DFT results

Hg<sub>2</sub>Zn<sub>2</sub>Se<sub>3</sub>Te in Pm, monoclinic, +1.2% axial strain in the [100] direction | PET-OMAD-S (machine-learned potential) | volume: 26.9 Å³ per atom